{"formula": "IrNiCsCl6", "sg": "P312, trigonal", "xc": "LDA", "remark": "doubtful: it includes the strain energy of another functional's geometry", "ΔHf [eV per atom]": -1.06}
{"formula": "CuAgPdS4", "sg": "Imma, orthorhombic", "xc": "GGA-PBEsol", "remark": "doubtful: two programs disagree under PBEsol", "ΔHf [eV per atom]": -0.15}